Calculated properties

ordered BaZr0.25Ti0.75O3 (R-3m), free carriers (electrons); HSE06+SOC; S at carrier concentration 1e+18 cm⁻³ and T = 300 K: -453 μV K⁻¹; S at carrier concentration 1e+19 cm⁻³ and T = 300 K: -260 μV K⁻¹; S at carrier concentration 1e+20 cm⁻³ and T = 300 K: -100 μV K⁻¹; S at carrier concentration 1e+21 cm⁻³ and T = 300 K: -41 μV K⁻¹
MgGa2GeN4 (I-42m), free carriers (electrons); r²SCAN+SOC; S at carrier concentration 1e+18 cm⁻³ and T = 300 K: -294 μV K⁻¹; S at carrier concentration 1e+19 cm⁻³ and T = 300 K: -121 μV K⁻¹; S at carrier concentration 1e+20 cm⁻³ and T = 300 K: -32 μV K⁻¹
Li2Nb4O11 (C2/m), free carriers (electrons); HSE06+SOC; S at carrier concentration 1e+18 cm⁻³ and T = 300 K: -602 μV K⁻¹; S at carrier concentration 1e+19 cm⁻³ and T = 300 K: -404 μV K⁻¹; S at carrier concentration 1e+20 cm⁻³ and T = 300 K: -206 μV K⁻¹; S at carrier concentration 1e+21 cm⁻³ and T = 300 K: -42 μV K⁻¹
Tl3NbS4 (I-43m), hole transport; HSE06+SOC; S at carrier concentration 1e+18 cm⁻³ and T = 300 K: 652 μV K⁻¹; S at carrier concentration 1e+19 cm⁻³ and T = 300 K: 454 μV K⁻¹; S at carrier concentration 1e+20 cm⁻³ and T = 300 K: 260 μV K⁻¹; S at carrier concentration 1e+21 cm⁻³ and T = 300 K: 93 μV K⁻¹
SbAsTeSe2 (R3m), hole transport; r²SCAN+SOC (remark: The undoped crystal's own electrons and holes change the coefficient by 10 μV/K or more up to 10¹⁹ per cm³ at 600 K and up to 10²⁰ at 900 K, and the second set's often at heavier doping and lower temperature too. Those values hang on the gap, and on giving electrons and holes the same relaxation time. r2SCAN usually makes a gap too narrow. HSE06 gives these bands a gap of 0.32 eV); S at carrier concentration 1e+18 cm⁻³ and T = 300 K: 322 μV K⁻¹; S at carrier concentration 1e+19 cm⁻³ and T = 300 K: 214 μV K⁻¹; S at carrier concentration 1e+20 cm⁻³ and T = 300 K: 151 μV K⁻¹; S at carrier concentration 1e+21 cm⁻³ and T = 300 K: 41 μV K⁻¹
ordered Ba0.5Sr0.5AgAs (P-3m1), free carriers (electrons); r²SCAN+SOC (remark: The undoped crystal's own electrons and holes change the coefficient by 10 μV/K or more up to 10¹⁹ per cm³ at 600 K and up to 10¹⁹ at 900 K, and the second set's often at heavier doping and lower temperature too. Those values, of which some even have their sign reversed, hang on the gap, and on giving electrons and holes the same relaxation time. r2SCAN usually makes a gap too narrow. HSE06 gives these bands a gap of 0.52 eV); S at carrier concentration 1e+18 cm⁻³ and T = 300 K: -236 μV K⁻¹; S at carrier concentration 1e+19 cm⁻³ and T = 300 K: -182 μV K⁻¹; S at carrier concentration 1e+20 cm⁻³ and T = 300 K: -158 μV K⁻¹; S at carrier concentration 1e+21 cm⁻³ and T = 300 K: -52 μV K⁻¹
ordered Ba0.5Ca0.5Te (R-3m), free carriers (electrons); HSE06+SOC; S at carrier concentration 1e+18 cm⁻³ and T = 300 K: -482 μV K⁻¹; S at carrier concentration 1e+19 cm⁻³ and T = 300 K: -287 μV K⁻¹; S at carrier concentration 1e+20 cm⁻³ and T = 300 K: -116 μV K⁻¹; S at carrier concentration 1e+21 cm⁻³ and T = 300 K: -28 μV K⁻¹
defect chalcopyrite cadmium aluminum selenide, hole transport; r²SCAN+SOC; S at carrier concentration 1e+18 cm⁻³ and T = 300 K: 648 μV K⁻¹; S at carrier concentration 1e+19 cm⁻³ and T = 300 K: 451 μV K⁻¹; S at carrier concentration 1e+20 cm⁻³ and T = 300 K: 265 μV K⁻¹; S at carrier concentration 1e+21 cm⁻³ and T = 300 K: 112 μV K⁻¹